DFT results

orthorhombic Zn$_4$SSe$_3$ (space group #38), aluminum-for-zinc substitution (next to 4 Se), 1 in 16 by r2SCAN meta-GGA -> cell length a 3.985 Å, lattice parameter b 7.953 Å, cell length c 11.24 Å, average bond length at the dopant site (4 nearest neighbors) 2.411 Å, ΔV$_{atom}$/V$_{atom}$ 1.647 %
LaNiSiN (space group P4/nmm), O substituting for N, 1 in 8 by r2SCAN meta-GGA -> cell length a 3.832 Å, cell length c 8.291 Å, ⟨d$_{NN}$⟩ at the dopant site 1.780 Å, ΔV$_{atom}$/V$_{atom}$ -0.208 %